crystal	system	method	remark	result
amorphous InGaZnO4 of low density (5.24 g/cm³)	interstitial H (charge 0; as H on metal; nearest metals In at 2.3 Å, Ga at 3.1 Å, In at 3.1 Å, Zn at 3.2 Å and In at 3.2 Å)	HSE06	not checked against measurements; a learned potential made the glass	E(q) − ½[E(q−1) + E(q+1)], positive when this form is never stable, hydride only at -1 2.18 eV
In-Ga-Zn oxide (amorphous, 1:3:6 metal atomic ratio)	O vacancy holding one H (charge 0; as H on metal; the missing O was bonded to 1 Ga and 3 Zn; nearest metals Zn at 1.5 Å, Ga at 2.0 Å, Zn at 2.5 Å, Ga at 3.1 Å and Zn at 3.1 Å)	HSE06	not checked against measurements; a learned potential made the glass	energy measured from the midpoint of the two neighbouring charge states' energies (never thermodynamically stable if positive) 1.72 eV